Simulation summary

crystal, case, method, remark, result
low-density non-crystalline InGaZnO4 (mass density 4.75 g/cm³), "O atom (bonded to 1 In, 1 Ga and 1 Zn at 1.88 to 2.25 Å), pristine, quenched model 3", r2SCAN with semicore states, such values missed their lab check; a learned potential made the glass, quadrupole coupling C_Q of ¹⁷O 3.81 MHz
m-HfO2, "Cd incorporated on the Hf sublattice, total magnetic moment 2 μB for q = +2 and 1 μB for q = +1", HSE, "the same atoms are lower as another defect; the carrier changes its orbital on the way; the host also self-traps holes; from an extrapolated curve; such barriers missed their lab check, and real ones can be far lower", classical capture barrier from the configuration-coordinate curves (hole capture at charge +1) 0.16 eV; Marcus capture barrier (hole capture at charge +1) 0.16 eV
breaking of the Ge–Si bond in the SiGe model compound GeH2(SiH3)-SiH3 by HF combined with HCl under aqueous conditions, "microsolvated by 3 additional H2O, c(preassociated etchant) = 1 mol/L, direct path without an adduct", B3LYP-D4/C-PCM, this method missed its lab check; ωB97M-V's barriers for Ge and SiGe are far above those from measured etch rates, Gibbs energy rise at 25 °C (between the two points that set ωB97M-V's barrier) 171.4 kJ/mol
c-Si, "substitutional Co, S = 1/2 center, net charge 0, symmetry ~C3v", r2SCAN on HSE06 geometries, not fully relaxed; may be spin-contaminated, net spin on all the Co atoms 1.12 electrons; net spin on all the Si atoms -0.12 electrons
"clean TiN(100) vs. amorphous Si3N4 (4.3 NH2/nm², 4.3 NH/nm²)", "initial uptake of (benzene)(1,3-cyclohexadiene)ruthenium after the inhibitor bis(dimethylamino)dimethylsilane (100 Pa; a layer with a one-molecule gap in each cell wherever it stays), precursor supplied at 10 Pa", transition-state theory on r2SCAN+rVV10 (no better than guessing on published processes), "this method missed its lab check on sticking probabilities; first steps on ideal surfaces, not a film's selectivity; one patch of a glass that a learned potential made; the limits are for a further step that takes 1 s or no time; the slab has a lower form; this approach missed its lab check on selectivity; uptake on Si3N4 may be too low; uptake on TiN(100) is rough", lower limit of log10 of the uptake rate on TiN(100) over that on Si3N4 (150 °C) 14.7; lower limit of log10 of the uptake rate on TiN(100) over that on Si3N4 (250 °C) 11.9; lower limit of log10 of the uptake rate on TiN(100) over that on Si3N4 (350 °C) 12.2; upper limit of log10 of the uptake rate on TiN(100) over that on Si3N4 (150 °C) 19.3; upper limit of log10 of the uptake rate on TiN(100) over that on Si3N4 (250 °C) 18.4; upper limit of log10 of the uptake rate on TiN(100) over that on Si3N4 (350 °C) 19.8
gas-phase dissociative ionization e⁻ + i-Si4H10 → Si(SiH3)3 + H⁺ + 2 e⁻, -, r2SCAN-D4//ωB97X-D3(BJ), not checked against measurements, thermochemical threshold energy at 0 K 16.99 eV
adsorbate-free In0.5Ga0.5As(110), "etch step *AsH2 + *AsH → *As + AsH3(g) (AsH3 forming from AsH2 and a neighbouring AsH; once the site has reacted with 3 HF), cell area 1.46 nm²", RPBE//r2SCAN+rVV10, not checked against measurements; a higher saddle may lie on the way; the alloy is an ordered stand-in; the initial surface may have a lower form; the saddle covers only a later part of the step, activation barrier 0.71 eV
atomic Br adsorbed on Mo(321), -, RPBE//rev-vdW-DF2, the same calculation in rev-vdW-DF2 missed its lab check on binding energies, harmonic free energy of adsorption at 10 Pa (200 °C) -2.80 eV; harmonic free energy of adsorption at 10 Pa (300 °C) -2.59 eV; harmonic free energy of adsorption at 10 Pa (400 °C) -2.39 eV
the aqueous equilibrium [Al(C10H12N2O8)]⁻ + H2O ⇌ [Al(C10H12N2O8)(OH)]²⁻ + H⁺, "ligand, in any protonation state: ethylenediaminetetraacetate", ωB97M-V/C-PCM//B3LYP-D4 with no outer waters and a literature proton hydration energy, the same calculation in ωB97M-V/SMD missed its lab check, pKa at 25 °C 14.4
β-Si3N4(0001) with 6.0 OH/nm² and 6.0 NH/nm², "band of the N-H stretch of hydrogen-bonded NH bonded to two Si (9 modes per cell), simulation cell of 1.5 nm²", GGA-PBEsol, not checked against measurements, "infrared intensity (per cell, field normal to the surface) 22 km/mol"
gas-phase reaction Al(N(CH3)2)(CH3)2 → AlH(CH3)2 + CH3NCH2, -, ωB97M(2)//PBE0-D3(BJ), the same calculation in ωB97M-V missed its lab check on main-group barriers; the saddle lies below the separated products, activation enthalpy at 298 K (one step) 166.8 kJ/mol
ScI3/Al3Sc(111) with mixed Al/Sc termination, -, rev-vdW-DF2, -, shortest bond from adsorbate Sc to surface Al 2.88 Å; shortest bond from adsorbate I to surface Sc 2.97 Å; Sc-I bond length within the adsorbate 2.84 Å
out-of-plane pair of neighboring Cl_S substitutions in unsupported monolayer 2H-MoS2, -, HSE, -, most stable charge with Fermi level in mid gap 1 e; highest stable charge 2 e; lowest stable charge 0.00 e
gaseous HfOCl, name: chlorooxohafnium, ωB97M-V without VV10//ωB97X-D3(BJ), -, dipole moment 4.43 D
"Ru(0001) slab, initially bare, with F surface coverage of 5.3 atoms per square nanometre", cell area 0.76 nm², rev-vdW-DF2//r2SCAN+rVV10, r2SCAN+rVV10 missed its lab check on level shifts, work function 5.99 eV; change in work function from the unmodified surface 0.76 eV
(110) face of tungsten with a half monolayer of atomic oxygen adsorbed in threefold hollow positions (2×1 periodicity), "reaction Hf(NEtMe)4 → Hf(NEtMe)3* + NEtMe* (Hf(NEtMe)4 = tetrakis(ethylmethylamido)hafnium), supercell area of 1.13 nm²", rev-vdW-DF2//r2SCAN+rVV10, r2SCAN+rVV10 missed its lab check on barriers; crowded by its periodic images, activation barrier (from the adsorbed state) 0.11 eV; transition-state energy (relative to the separated reactants) -2.06 eV